Within r²SCAN+rVV10, VSb3S6 (P2_1/m, #11) is found to have a density of 4.34 g/cc, an energy relative to the most stable decomposition products of 27 meV atom⁻¹ and a crystal binding energy relative to isolated atoms of 3.71 eV per atom.
V4Pd5Cu intermetallic (P4/m, #83) was studied in r2SCAN, where its density equals 9.27 g/cc, its energy relative to the most stable decomposition products equals 40 meV atom⁻¹, its crystal binding energy relative to isolated atoms equals 4.52 eV per atom and its density of states at the Fermi level equals 0.85 per eV per atom.
the nickel platinum sulfide NiPtS2 (P2/m, #10) was studied in r²SCAN+rVV10, where its density equals 8.42 g/cc, its energy relative to the most stable decomposition products equals 23 meV atom⁻¹ and its crystal binding energy relative to isolated atoms equals 4.78 eV per atom.
the strontium rhodium copper germanide SrRhCuGe2 (I-4m2, #119) was studied in r²SCAN+rVV10, where its density equals 7.11 g/cc, its crystal binding energy relative to isolated atoms equals 4.55 eV per atom and its density of states at the Fermi level equals 0.579 per eV per atom.
Cu2ZnO4 (P2/c) was studied in r2SCAN, where its density equals 5.50 g/cc, its energy relative to the most stable decomposition products equals 126 meV atom⁻¹ and its crystal binding energy relative to isolated atoms equals 3.75 eV per atom.
TiNbSn2 intermetallic (Pmm2, #25) was studied in r2SCAN, where its density equals 7.70 g/cc, its energy relative to the most stable decomposition products equals 43 meV atom⁻¹, its crystal binding energy relative to isolated atoms equals 4.64 eV per atom and its density of states at the Fermi level equals 0.44 per eV per atom.
CoNiIr3In2 intermetallic (P-1, #2) was studied in r2SCAN, where its density equals 13.84 g/cc, its energy relative to the most stable decomposition products equals 35 meV atom⁻¹, its crystal binding energy relative to isolated atoms equals 5.17 eV per atom and its density of states at the Fermi level equals 0.59 per eV per atom.
Within r²SCAN+rVV10, the zinc manganese chromium telluride ZnMnCrTe3 (P4mm, #99) is found to have a density of 5.60 g/cc, an energy relative to the most stable decomposition products of 136 meV atom⁻¹, a crystal binding energy relative to isolated atoms of 3.10 eV per atom and a density of states at the Fermi level of 0.30 per eV per atom.
Within r²SCAN+rVV10, CoBi3 intermetallic (P2_1/c, #14) is found to have a density of 10.93 g/cc, an energy relative to the most stable decomposition products of 133 meV atom⁻¹, a crystal binding energy relative to isolated atoms of 3.02 eV per atom and a density of states at the Fermi level of 0.51 per eV per atom.
Within r²SCAN+U+rVV10, VO2(M1) (no spin) is found to have a density of 4.77 g/cc. Experimentally, VO2 (P21/c) has a density of 4.654 g/cm³.
V2GaSn intermetallic (Cmmm, #65) was studied in r2SCAN, where its density equals 6.23 g/cc, its energy relative to the most stable decomposition products equals 65 meV atom⁻¹, its crystal binding energy relative to isolated atoms equals 4.01 eV per atom and its density of states at the Fermi level equals 0.21 per eV per atom.
FeRh3Bi8 intermetallic (Cm, #8) was studied in r²SCAN+rVV10, where its density equals 11.52 g/cc, its energy relative to the most stable decomposition products equals 74 meV atom⁻¹, its crystal binding energy relative to isolated atoms equals 3.66 eV per atom and its density of states at the Fermi level equals 0.33 per eV per atom.
Within r2SCAN, MnCoIr2 intermetallic (P4/mmm, #123) is found to have a density of 15.81 g/cc, an energy relative to the most stable decomposition products of 16 meV atom⁻¹, a crystal binding energy relative to isolated atoms of 5.78 eV per atom and a density of states at the Fermi level of 0.71 per eV per atom.
Within r²SCAN+rVV10, Sn2VO3(BO3) (Pc, #7) is found to have a density of 5.63 g/cc, an energy relative to the most stable decomposition products of 53 meV atom⁻¹, a crystal binding energy relative to isolated atoms of 5.70 eV per atom and a density of states at the Fermi level of 0.19 per eV per atom.
the barium zinc molybdenum nitride BaZn2MoN4 (Pmn2_1, #31) was studied in r2SCAN, where its density equals 5.96 g/cc and its crystal binding energy relative to isolated atoms equals 4.27 eV per atom.
Within r2SCAN, the titanium tungsten cobalt boride TiW2CoB3 (Cmcm, #63) is found to have a density of 11.84 g/cc, an energy relative to the most stable decomposition products of 28 meV atom⁻¹, a crystal binding energy relative to isolated atoms of 6.88 eV per atom and a density of states at the Fermi level of 0.42 per eV per atom.
Within r²SCAN+rVV10, the sodium indium selenide NaInSe2 (I4_1/amd, #141) is found to have a density of 5.18 g/cc, an energy relative to the most stable decomposition products of 56 meV atom⁻¹ and a crystal binding energy relative to isolated atoms of 3.25 eV per atom.
Within r²SCAN+U, the zinc vanadium oxide Zn3VO5 (Cmcm, #63) is found to have a density of 5.29 g/cc, an energy relative to the most stable decomposition products of 241 meV atom⁻¹ and a density of states at the Fermi level of 0.35 per eV per atom.
BiTaCl8 (C2/c) was studied in rev-vdW-DF2, where its density equals 3.58 g/cc and its energy relative to the most stable decomposition products equals 65 meV atom⁻¹.
Sr6Nb4O15 (C2/c) was studied in r2SCAN, where its density equals 5.46 g/cc, its crystal binding energy relative to isolated atoms equals 6.28 eV per atom and its density of states at the Fermi level equals 0.146 per eV per atom.
Within r²SCAN+rVV10, GeNbSbO5 (Cmcm) is found to have a density of 5.91 g/cc, an energy relative to the most stable decomposition products of 192 meV atom⁻¹, a crystal binding energy relative to isolated atoms of 5.45 eV per atom and a density of states at the Fermi level of 0.16 per eV per atom.
Within r2SCAN, La12Ni6Au intermetallic (Im-3, #204) is found to have a density of 7.15 g/cc, an energy relative to the most stable decomposition products of 4 meV atom⁻¹, a crystal binding energy relative to isolated atoms of 4.42 eV per atom and a density of states at the Fermi level of 0.82 per eV per atom.
the indium boride In2B (P2_1/m, #11) was studied in PBEsol, where its density equals 6.70 g/cc and its density of states at the Fermi level equals 0.33 per eV per atom.
the titanium ruthenium oxide TiRu2O7 (P2_12_12, #18) was studied in r²SCAN+rVV10, where its density equals 5.78 g/cc, its energy relative to the most stable decomposition products equals 3 meV atom⁻¹, its crystal binding energy relative to isolated atoms equals 5.59 eV per atom and its density of states at the Fermi level equals 0.06 per eV per atom.
Within r²SCANh, the lithium magnesium aluminum phosphide LiMgAl7P8 (F-43m, #216) is found to have a density of 2.28 g/cc.
MnIr (P63/mmc) was studied in r2SCAN, where its density equals 14.82 g/cc, its crystal binding energy relative to isolated atoms equals 5.55 eV per atom and its density of states at the Fermi level equals 0.625 per eV per atom.
Within r²SCAN+rVV10, Sr2MgHgSn2 intermetallic (P3m1, #156) is found to have a density of 6.09 g/cc, an energy relative to the most stable decomposition products of 28 meV atom⁻¹, a crystal binding energy relative to isolated atoms of 2.88 eV per atom and a density of states at the Fermi level of 0.09 per eV per atom.
ZrAu2Al2 intermetallic (C2/m, #12) was studied in r2SCAN, where its density equals 10.24 g/cc, its energy relative to the most stable decomposition products equals 1 meV atom⁻¹, its crystal binding energy relative to isolated atoms equals 4.54 eV per atom and its density of states at the Fermi level equals 0.33 per eV per atom.
the barium yttrium copper oxide BaYCuO3 (Cmce, #64) was studied in r²SCAN+rVV10, where its density equals 5.68 g/cc, its energy relative to the most stable decomposition products equals 53 meV atom⁻¹ and its crystal binding energy relative to isolated atoms equals 5.93 eV per atom.
Sr2YSnN3 (P63mc) was studied in r2SCAN, where its density equals 5.47 g/cc, its energy relative to the most stable decomposition products equals 142 meV atom⁻¹ and its crystal binding energy relative to isolated atoms equals 4.55 eV per atom.
Within r2SCAN, OsNbO4 (Pca21) is found to have a density of 8.72 g/cc, an energy relative to the most stable decomposition products of 71 meV atom⁻¹ and a crystal binding energy relative to isolated atoms of 6.33 eV per atom.
ReB2-type WB2 (P63/mmc) was studied in r2SCAN, where its density equals 11.93 g/cc, its energy relative to the most stable decomposition products equals -33 meV atom⁻¹, its crystal binding energy relative to isolated atoms equals 7.15 eV per atom and its density of states at the Fermi level equals 0.11 per eV per atom. Experimentally, WB2 (hexagonal) has a density of 12.75 g/cm³.